formula, space group, system, method, "ħω of Cl (softer of two modes perpendicular to the path, fixed host) [meV]", higher vibrational energy ħω of Cl perpendicular to the migration path (host atoms fixed) [meV]
TiC, Fm-3m, "Cl diffusing interstitially, at the rate-limiting saddle point for three-dimensional migration, Cl adjacent to 4 Ti and 2 C, host C shifted off the lattice sites, while at equilibrium Cl replaces one C and pushes it out", r2SCAN meta-GGA, 26, 78
TiB2, P6/mmm, "Cl diffusing interstitially, highest TS for 2D diffusion in the (001) plane, Cl coordination: 4 B + 2 Ti", r2SCAN meta-GGA, 48, 81